Simulation summary

Hf5 Si3 (space group No. 193), zinc atom occupying a silicon lattice site (ZnSi), site fraction 1/12; r2SCAN meta-GGA; ΔE_sub 1.53 eV
MgTa2S4 (space group Imm2), Sb substituting for S (4-fold site), 1 in 20; TM (remark: doubtful: it includes the strain energy of another functional's geometry); ΔE_sub 3.06 eV